First-principles data

We ran r2SCAN+rVV10 on a single Ru adatom on Cu(110) (remark: this method missed its lab check on metal adatoms; one such structure, met by chance) and found that its E_ads relative to the isolated atom, incorporated or surface-restructured configuration is -4.633 eV.